| Formula | Space group | Case | Functional | Remark | Result |
|---|---|---|---|---|---|
| bare m-ZrO$_{2}$($\bar{1}$11) surface | - | surface Zr atom (bonded to 6 O, and to 2 Br of the adsorbate; 1.3 Å below the adsorbate-free surface's top heavy atom) beside reacted Br2 (split into Br (on Zr) and Br (on O and Zr)), coverage = 0.75/nm2 | r2SCAN+rVV10 | other products may be lower | minimum bond distance r$_{min}$(Zr–O) 2.11 Å; longest Zr–O bond length 2.25 Å; minimum Zr–Br bond distance to the adsorbed species 2.85 Å; maximum Zr–Br bond distance to the adsorbate 3.03 Å |
| germanium dangling bond back-bonded to three O atoms with an H atom added, near the interface of GeO$_{2}$ on germanium(001) | - | at a depth of 3.6 Å in amorphous GeO$_{2}$ from interface 2 | HSE06 | one site in one model; a nearby site is lower; a lower state of another sort isn't counted; a lower structure may be missing; not checked against measurements | energy of passivation with H$_{2}$ molecules as the source or sink of atoms (E$_{F}$ midway between the Ge VBM and CBM, negative if exothermic) -1.28 eV |
| fluorinated β-Ga2O3(010), with 11.6 F per nm² | - | ligand transfer F* + B(NMe2)3 → NMe2* + BF(NMe2)2, which hands NMe2 to a top Ga atom (originally bonded to 3 F and 2 O), 1.37 nm² cell | HSE06-D3(BJ)//r2SCAN+rVV10 | r2SCAN+rVV10 missed its lab check on barriers; a lower path may exist; a more strongly bound state lies off this path; the surface is metastable, as it has a lower form | overall energy barrier, desorption included (largest energy rise from any state to any later state) 0.83 eV |
| C-type scandium(III) oxide | - | magnesium–vacancy defect pair (MgSc–VO), defect charge +1, Sc site with CN = 6, host d(Sc–O) = 2.08–2.16 Å | r2SCAN | - | Bader effective charge of an individual O atom at a distance of 4.5 Å from the defect center -1.36 e; Bader effective charge of an individual Sc atom at a distance of 4.5 Å from the defect center 2.07 e; Bader effective charge of an individual O atom at a distance of 4.7 Å from the defect center -1.35 e; Bader effective charge of an individual Sc atom at a distance of 5.1 Å from the defect center 2.08 e; Bader effective charge of an individual O atom at a distance of 5.1 Å from the defect center -1.35 e |
| wet-chemical scission of the organosilicate low-k model compound Si(OH)F$_{2}$–CH$_{3}$ at its Si–C bond by F⁻ plus NH$_{4}$⁺ in aqueous medium | - | microsolvated by 3 additional H2O, c(preassociated etchant) = 1 mol/L, associative path | ωB97M-V/SMD//B3LYP-D4 | this method missed its lab check | ΔG‡(25 °C, largest rise from reactants or any earlier minimum) 149.9 kJ mol⁻¹; log10 of the Eyring rate constant per bond (s⁻¹) at 25 °C and 1 M preassociated etchant -13.5 |
| 4H-carborundum | No. 186 | carbon–oxygen defect pair ($\mathrm{C_{i}}$–$\mathrm{O_{i}}$), 4H polytype, -2 charge state, C site with 4 Si neighbors at 1.88–1.90 Å | r2SCAN | such values missed their lab check | initial-state ΔBE(C 1s) vs. defect-free crystal (single atom at r = 0.7 Å from defect center) -0.21 eV; initial-state ΔBE(C 1s) vs. defect-free crystal (single atom at r = 1.7 Å from defect center) -1.80 eV; initial-state ΔBE(C 1s) vs. defect-free crystal (single atom at r = 2.3 Å from defect center) -1.28 eV; initial-state ΔBE(C 1s) vs. defect-free crystal (single atom at r = 2.4 Å from defect center) -1.28 eV; initial-state ΔBE(C 1s) vs. defect-free crystal (single atom at r = 2.6 Å from defect center) -1.23 eV; initial-state ΔBE(C 1s) vs. defect-free crystal (single atom at r = 2.8 Å from defect center) -1.30 eV |
| indium-doped cubic-phase ZnS (F-43m) (In on 3.12% of Zn sites, 8.0×10²⁰ In atoms per cm³) | - | periodic dopants in the neutral charge state, lattice vectors of the r2SCAN-relaxed undoped host, spin-orbit effects omitted | LAK on r2SCAN geometries | not checked against measurements | calculated centroid of the majority-spin In s-derived in-gap level, measured from the valence band maximum 2.68 eV; calculated bottom of the majority-spin In s level in the gap above the valence band edge 2.53 eV; calculated highest energy of the majority-spin In s-like gap state above the top of the valence band 2.72 eV; electron filling of the spin-majority In s-derived gap level 100 %; percentage of the majority-spin In s in-gap level residing on the In atom 43 % |
| beta-trisilicon tetranitride | No. 176 | oxygen–hydrogen defect pair ($\mathrm{O_{N}}$–$\mathrm{H_{i}}$), nitrogen site having 3 silicon neighbours, mean distance 1.73 Å, excess of spin-up over spin-down worth 1 μB at charge -1 and 0 μB at charge -2, charge -2 relaxed to a metastable form | HSE06 | one charge is never the lowest (negative U); the pair isn't bound at some charges | (-/2-) CTL above the VBM 5.34 eV; (-/2-) CTL below the CBM 0.43 eV |
| product adduct in the gas-phase ligand-exchange reaction of AlF$_{3}$ with SiCl(CH$_{3}$)$_{3}$ to give AlClF$_{2}$ and SiF(CH$_{3}$)$_{3}$ | - | S = 0 | ωB97X-D3(BJ) | - | Al–F distance (bond broken in the reaction) 1.87 Å; Al-F Mayer bond order (bond broken by the reaction) 0.49; Si–Cl distance (bond broken in the reaction) 4.20 Å; Si-Cl Mayer bond order (bond broken by the reaction) 0.00; Al–Cl distance (bond formed in the reaction) 2.10 Å; Al-Cl Mayer bond order (bond formed by the reaction) 1.15 |
| excess Ga atom in non-crystalline HfO$_{2}$ | - | charge state q = +3, arithmetic mean over cells | r2SCAN | not checked against measurements; a learned potential made the glass; may be too low, as a lower state was found; a lower path may be missing; a saddle is unconfirmed | E$_{m}$ (10 Å, from lowest-energy site) 3.72 eV |
| layer of N adatoms on the stepped Mo(321) face | - | 5.4 nitrogen atoms per square nanometer | rev-vdW-DF2 | this method missed its lab check on pure metals | average N adsorption energy referenced to gaseous NH$_{3}$ less 3/2 H$_{2}$, negative if exothermic -0.98 eV |
| single Ta_Si defect 0.4 Å beneath the Si-terminated ZrSi$_{2}$(021) surface | - | setting with b > a > c, off-site relaxation of Ta | rev-vdW-DF2 | metastable, as a structure with a displaced host atom lies lower | height h of Ta above the top atoms of the bare surface -0.03 Å; displacement Δr of Ta from its nominal lattice site 0.86 Å; nearest Ta–Si separation 2.47 Å; nearest Ta–Zr separation 2.74 Å; Bader net atomic charge Q(Ta) 0.20 e; largest shift in a host atom's position 0.39 Å |
| amorphous SiO$_{2}$ with 4.1 OH/nm² | - | band of the Si-O stretch of OH bonded to Si (mixed with the Si-O stretch of O bonded to Hf and Si; the higher in wavenumber of 2 such; one mode per cell) at the reacting site after the step O-H* + O-HfCl3* → (O)2HfCl2* + HCl (earlier: HfCl4 binds at O-H and loses Cl as HCl), 1.5 nm² surface cell | rev-vdW-DF2 | such values missed their lab check in r2SCAN+rVV10; one small patch, and a learned potential made the glass; the product may have lower forms | harmonic wavenumber 1001 1/cm |
| Os (osmium) | No. 194 | self-supporting film (orientation (0001), thickness 0.65 nm), slab of 3 atomic layers, ordered F adlayer (7.7 atoms/nm²) on the top surface, 300 K, transport along [1$\bar{1}$00] | PBEsol on rescaled r2SCAN geometries | not checked against measurements | G$_{ball}$/W (ΔE$_{F}$ = -0.2 eV) 9.81 G₀/nm; G$_{ball}$/W (ΔE$_{F}$ = -0.1 eV) 9.48 G₀/nm; G$_{ball}$/W (ΔE$_{F}$ = +0.1 eV) 9.68 G₀/nm; G$_{ball}$/W (ΔE$_{F}$ = +0.2 eV) 9.88 G₀/nm |
| CoSi$_{2}$(111) with an Si-Co-Si surface trilayer, originally bare, with an adsorbed N density of 3.6 atoms nm⁻² | - | 1.10 nm² supercell | r2SCAN+rVV10 | a rebuilt layer, which a real surface needn't reach; this coverage is unstable against its neighbours, or a lower structure was missed | average Bader charge, before surface modification, on surface Si atoms that receive 1 added N 0.50 e; q_Si from Bader analysis, averaged over surface Si with 1 bonded added N, after modification 0.77 e; initial mean bond distance to back-bonded Co neighbors, intact bonds, for surface Si that takes up 1 added N 2.293 Å; mean Si–Co back-bond length after modification, intact back bonds of surface Si bonded to 1 added N 2.434 Å |
| amorphous indium-zinc oxide (2:1 In:Zn) | - | O atom (bonded to 3 In and 1 Zn; 3.54 Å from the defect) at an O vacancy (charge +2; the missing O was bonded to 3 In; nearest metals In at 2.0 Å, In at 2.0 Å, In at 2.2 Å, In at 3.4 Å and In at 3.4 Å) | r2SCAN | not checked against measurements; a learned potential made the glass; without the cell's charged background, about 0.2 eV higher per unit of positive charge; with the core hole its sign may differ | O 1s BE shift (initial state only) vs. mean O BE of the defect-free film -0.35 eV; initial-state oxygen 1s core-electron binding energy minus that of the same atom without the defect -0.38 eV |